DFT results

| compound | symmetry | system | functional | average Si–C bond length over 3 bonds to the defect Si [Å] |
|---|---|---|---|---|
| 4H-SiC | P63mc | interstitial Si, 4H polytype, charge +2, C3v symmetry | HSE06 at r²SCAN's lattice | 1.855 |